Simulation summary

- the transition state of the gas-phase abstraction HfCl4 + SiH3 → HfCl3 + SiH3Cl, doublet path: ωB97X-D3(BJ) Hf-Cl distance (breaking bond) 2.76 Å, Hf-Cl Mayer bond order (breaking bond) 0.30, Si-Cl distance (forming bond) 2.10 Å, Si-Cl Mayer bond order (forming bond) 0.96